DFT-LDA predicts that cubic Ca2 O6 Sn1 Zr1 (Fm-3m) has an average volume per atom of 13 Å3/atom.
DFT (PBE) predicts that PtPdNi2Si4 (Pm) (-0.75% uniaxial strain along [010]) has an a-axis length of 5.432 Å, a b-axis length of 3.437 Å, a c of 5.902 Å, a crystallographic density Dx of 8.006 g/cm³, an average nearest-neighbor distance of 2.361 Å and a min. Pd–1NN distance of 2.358 Å.